1. wurtzite aluminium nitride (P63mc, #186), N interstitial adjacent to Ge incorporated on the Al sublattice, charge +1, spin 1/2, about Cs symmetry, nucleus: N with 4 Al at 1.85 to 1.91 Å, 3.64 Å from the atom with the most spin, mean of 2 alike: r2SCAN on HSE06 geometries quadrupolar coupling constant C_Q for nitrogen-14 -0.64 MHz, net spin within the atom's Voronoi cell 0.029 electrons
2. wurtzite gallium mononitride (P63mc, #186), Zn incorporated on the Ga sublattice adjacent to Zn incorporated on the Ga sublattice, charge 0, spin 1, about Cs symmetry, nucleus: N with 3 Ga at 1.92 to 1.94 Å and 1 Zn at 2.02 Å, 3.21 Å from the atom with the most spin, mean of 2 alike: PBEsol on HSE06 geometries (remark: probably depends on the cell's size; the sign means little, as η is near 1) quadrupolar coupling constant C_Q for nitrogen-14 0.23 MHz